{"formula": "reaction Hf(N(CH3)2)3Cp(NH)* → Hf(N(CH3)2)3(Cp)* + NH* on Hf/N-terminated HfN(100)", "xc": "r²SCAN+rVV10//rev-vdW-DF2", "remark": "this method puts whole depositions too far uphill", "ΔE_r (each adsorbed species calculated separately) [eV]": 2.18}
{"formula": "H-terminated 4H-SiC(0001) with one H bonded to every topmost Si", "case": "recoil ejection of SiH from the surface, COM kick to SiH along the outward normal, 3 Si-C bonds to slab, group's Si at depth 1.49 Å from topmost atom, A_cell = 0.98 nm², T = 0 K", "xc": "r²SCAN+rVV10 on r²SCAN geometries", "remark": "not checked against measurements", "ΔE for removal of neutral SiH to infinity (all atoms frozen) [eV]": 10.50}